According to HSE06 on r2SCAN+rVV10 geometries, a 5-layer stack of GaS in AbbA BccB CaaC AbbA BccB stacking (stacking listed bottom to top, anions in uppercase) (remark: not checked against measurements) has a VBM at Γ relative to the vacuum level above of -6.236 eV, a layer-projected weight of the valence band maximum (VBM) on layer 1 from the bottom of 7 %, a layer-projected weight of the valence band maximum (VBM) on layer 2 from the bottom of 24 %, a layer-projected weight of the valence band maximum (VBM) on layer 3 from the bottom of 34 %, a layer-projected weight of the valence band maximum (VBM) on layer 4 from the bottom of 26 % and a layer-projected weight of the valence band maximum (VBM) on layer 5 from the bottom of 8 %.

At the rev-vdW-DF2 with spin-orbit coupling level, a bilayer of H-MoSTe (S-Mo-Te from the bottom) on MoSe2 in AbA CbC stacking (sites lettered from the bottom, anions in capitals, strained to a common lattice) (remark: not checked against measurements) shows a VBM at Γ relative to the vacuum level above of -3.905 eV, a layer-projected weight of the valence band maximum (VBM) on layer 1 from the bottom of 54 %, a layer-projected weight of the valence band maximum (VBM) on layer 2 from the bottom of 46 %, an EC − E_vac,top at 0.56 of the Γ→K path of -3.533 eV, a proportion of the conduction-band-edge state localised in layer 1 from the bottom of 4 % and a proportion of the conduction-band-edge state localised in layer 2 from the bottom of 96 %.

According to optB86b-vdW, a 5-layer stack of BN in Ab Bc Cb Bc Ab stacking (sites lettered from the bottom, anions in capitals) (remark: not checked against measurements) has a VBM energy with the top-side vacuum level set to zero of -6.008 eV and a conduction band minimum relative to the top vacuum level of -1.928 eV.

At the optB86b-vdW level, monolayer MoS2 on a polar monolayer of α-In2Se3-type Ga2S3 (2×2 on √3×√3 cells, rotated by 30°, the polar layer strained to fit, the polar layer's dipole away from MoS2, which lies on its sixfold side) (remark: not checked against measurements) shows a VBM energy with the top-side vacuum level set to zero of -6.119 eV and a conduction band minimum relative to the top vacuum level of -5.338 eV.

According to HSE06 on r2SCAN+rVV10 geometries, monolayer PtS2 on a polar monolayer of α-In2Se3-type Ga2S3 (1×1 on 1×1 cells, the polar layer strained to fit, the polar layer's dipole away from PtS2, which lies on its sixfold side) (remark: not checked against measurements) has an E_VBM relative to the top-surface vacuum level, at k = Γ + 0.27(K − Γ) of -6.922 eV, a layer-projected weight of the valence band maximum (VBM) on layer 1 from the bottom of 14 %, a layer-projected weight of the valence band maximum (VBM) on layer 2 from the bottom of 86 %, a conduction band minimum at M relative to the top vacuum level of -4.817 eV, a proportion of the conduction-band-edge state localised in layer 1 from the bottom of 97 % and a proportion of the conduction-band-edge state localised in layer 2 from the bottom of 3 %.

At the rev-vdW-DF2 with spin-orbit coupling level, a bilayer of α-In2Se3 (fourfold side down) on α-In2Se3 (fourfold side up) in AcBbA CbBaC stacking (stacking listed bottom to top, anions in uppercase) (remark: not checked against measurements) shows a VBM at Γ relative to the vacuum level above of -6.423 eV, a layer-projected weight of the valence band maximum (VBM) on layer 1 from the bottom of 50 %, a layer-projected weight of the valence band maximum (VBM) on layer 2 from the bottom of 50 %, a conduction band minimum at Γ relative to the top vacuum level of -6.010 eV, a proportion of the conduction-band-edge state localised in layer 1 from the bottom of 50 % and a proportion of the conduction-band-edge state localised in layer 2 from the bottom of 50 %.

According to rev-vdW-DF2 with spin-orbit coupling, an antiparallel bilayer of PtSe2 on HfS2 in AbC BaC stacking (sites lettered from the bottom, anions in capitals, strained to a common lattice) (remark: not checked against measurements) has a VBM at Γ relative to the vacuum level above of -5.566 eV, a layer-projected weight of the valence band maximum (VBM) on layer 1 from the bottom of 0.00 %, a layer-projected weight of the valence band maximum (VBM) on layer 2 from the bottom of 100 %, a conduction band minimum at M relative to the top vacuum level of -5.407 eV, a proportion of the conduction-band-edge state localised in layer 1 from the bottom of 99 % and a proportion of the conduction-band-edge state localised in layer 2 from the bottom of 1 %.

At the DFT-LDA level, AbA/BcB/AbA/BaB-stacked 4L WS₂ (stacking listed bottom to top, anions in uppercase) (remark: not checked against measurements) shows a VBM energy with the top-side vacuum level set to zero of -5.266 eV and a conduction band minimum relative to the top vacuum level of -4.279 eV.

According to optB86b-vdW, an R-type MoSe₂ homobilayer with AbA BcB stacking (layers pressed together at 8 GPa, registry given from bottom to top, anions as capital letters) (remark: not checked against measurements) has a VBM energy with the top-side vacuum level set to zero of -4.857 eV and a conduction band minimum relative to the top vacuum level of -4.179 eV.

According to r2SCAN+rVV10, a stack of MoS2, WS2 and WS2 (bottom to top) in AbA CaC BcB stacking (registry given bottom first, anions in caps, strained to a shared lattice constant a) (remark: not checked against measurements) has a VBM at Γ relative to the vacuum level above of -5.370 eV, a layer-projected weight of the valence band maximum (VBM) on layer 1 from the bottom of 18 %, a layer-projected weight of the valence band maximum (VBM) on layer 2 from the bottom of 61 %, a layer-projected weight of the valence band maximum (VBM) on layer 3 from the bottom of 21 %, a CBM energy at the K point referenced to the top-surface vacuum level of -4.254 eV and a proportion of the conduction-band-edge state localised in layer 1 from the bottom of 100 %.

According to HSE06 on r2SCAN+rVV10 geometries, a parallel bilayer of SnSe2 on HfSe2 in AbC AbC stacking (sites lettered from the bottom, anions in capitals, strained to a common lattice) (remark: not checked against measurements) has a VBM at Γ relative to the vacuum level above of -6.228 eV, a layer-projected weight of the valence band maximum (VBM) on layer 1 from the bottom of 98 %, a layer-projected weight of the valence band maximum (VBM) on layer 2 from the bottom of 2 %, a conduction band minimum at M relative to the top vacuum level of -5.060 eV, a proportion of the conduction-band-edge state localised in layer 1 from the bottom of 31 % and a proportion of the conduction-band-edge state localised in layer 2 from the bottom of 69 %.

According to rev-vdW-DF2 with spin-orbit coupling, 2L PtSe₂ (parallel, AbC AbC) (stacking listed bottom to top, anions in uppercase) (remark: not checked against measurements) has an E_VBM relative to the top-surface vacuum level, at k = Γ + 0.21(K − Γ) of -5.089 eV, a layer-projected weight of the valence band maximum (VBM) on layer 1 from the bottom of 50 %, a layer-projected weight of the valence band maximum (VBM) on layer 2 from the bottom of 50 %, a conduction-band minimum E_CBM at fractional position 0.52 along Γ→M, with the vacuum level above set to zero of -4.807 eV, a proportion of the conduction-band-edge state localised in layer 1 from the bottom of 50 % and a proportion of the conduction-band-edge state localised in layer 2 from the bottom of 50 %.